At the DFT-PBE level, a (100)-oriented surface of PbSn4SeTe4 in No. 107 (6.8 Å thick) shows an electron affinity (EA) of 4.14 eV. According to DFT-PBEsol, a (11-20)-oriented surface of ordered Ga0.4Al0.6As in No. 8 (4.0 Å thick) has an electron affinity (EA) of 3.78 eV. According to PBE+D3(BJ), a (110)-oriented surface of orthorhombic tridymite (silicon dioxide) in No. 20 (13.2 Å thick) has an electron affinity (EA) of 4.86 eV. In experiments on SiO2 (phase not stated), the electron affinity is 0.9 eV. At the DFT-PBEsol level, the (110) surface of Sc3InAlN5 in I4mm (6.7 Å film) shows an electron affinity (EA) of 2.94 eV. According to RPBE, the (100) surface of HfO2 in P42/nmc (9.0 Å film) has an electron affinity (EA) of 1.81 eV. When HfO2 (phase not stated) is measured, the electron affinity is 2.7 eV. At the DFT (LDA) level, a 2D slab of Bi3SbTe6 in No. 6 (2-layer-thick film) shows an electron affinity (EA) of 4.67 eV. At the DFT-PBE level, a (11-20)-oriented surface of BaAg2S2 in No. 164 (6.6 Å thick) shows an electron affinity (EA) of 2.86 eV. At the DFT-PBE level, a (010)-oriented surface of Ge2SiN4 in No. 11 (7.6 Å thick) shows an electron affinity (EA) of 4.82 eV. At the PBE+D3(BJ) level, a (010)-oriented surface of Ga2AlN3 in No. 44 (4.7 Å thick) shows an electron affinity (EA) of 4.00 eV. At the DFT (LDA) level, a (010)-oriented surface of Al2GeSiO7 in No. 8 (3.9 Å thick) shows an electron affinity (EA) of 4.82 eV. According to optB88-vdW, the (001) surface of Al2Si2O7 in C2/c (8.8 Å film) has an electron affinity (EA) of 2.34 eV. At the DFT-r2SCAN level, the (11-20) surface of MgInAlO4 in R3m (8.3 Å film) shows an electron affinity (EA) of 3.49 eV.